{"compound": "NaCo₃O₆", "space_group": "C2/m", "method": "GGA-PBEsol", "remark": "the magnetic order is undecided", "magnetization M [μB/atom]": 0.0}
{"compound": "Sr₃PtHf₂O₉", "space_group": "P2₁/c", "method": "r²SCAN", "ΔE_f [eV atom⁻¹]": -3.0}
{"compound": "Pr₆OsBr₁₀", "space_group": "P1̄", "method": "r2SCAN+rVV10", "ΔE_f [eV atom⁻¹]": -1.8}
{"compound": "BeHfO₃", "space_group": "Pnma", "method": "r²SCAN", "ΔE_f [eV atom⁻¹]": -3.2}
{"compound": "K₁₅BaO(CN₂)₇(OH)", "space_group": "Cm", "method": "r2SCAN+rVV10", "ΔE_f [eV atom⁻¹]": -0.8}
{"compound": "Ca(BF₄)₂", "space_group": "P4/nnc", "method": "HSE", "calculated minimum direct band gap [eV]": 10.52}
{"compound": "Li2CdSiS4", "space_group": "C2", "method": "r²SCAN", "ΔE_f [eV atom⁻¹]": -1.1}
{"compound": "LiUO₃Br", "space_group": "Imma", "method": "r2SCAN+D4", "ΔE_f [eV atom⁻¹]": -2.7}
{"compound": "PtSi", "space_group": "P6₃/mmc", "method": "r²SCAN", "modulus of elasticity in shear [GPa]": 63, "Young's modulus E [GPa]": 170}
{"compound": "Ni₂TaSi", "space_group": "P6₃/mmc", "method": "GGA-PBEsol", "modulus of elasticity in shear [GPa]": 108, "Young's modulus E [GPa]": 280}
{"compound": "Sc₈Ag₄Ga₃Sn", "space_group": "Pm3̄m", "method": "r²SCAN", "magnetization M [μB/atom]": 0.0}
{"compound": "PbLaMgTaO6", "space_group": "R3", "method": "r²SCAN", "mass density [g/cm^3]": 8.34, "energy above the lowest-energy combination of other phases [meV atom⁻¹]": 17, "E_coh [eV atom⁻¹]": 6.29}
{"compound": "In₂P₃N₇", "space_group": "P4̄2₁m", "method": "DD-RSH-CAM with spin-orbit coupling", "calculated energy gap [eV]": 3.4}
{"compound": "LaSn", "space_group": "Pnma", "method": "r²SCAN", "magnetization M [μB/atom]": 0.0}
{"compound": "Y4GaZrS4", "space_group": "I4/m", "system": "(100) surface", "method": "GGA-PBEsol", "specific surface energy [J/m2]": 1.0}
{"compound": "CsYTe4", "space_group": "I4/mcm", "method": "HSE", "calculated minimum direct band gap [eV]": 1.48, "bandgap calculated with spin–orbit coupling (SOC) [eV]": 0.64}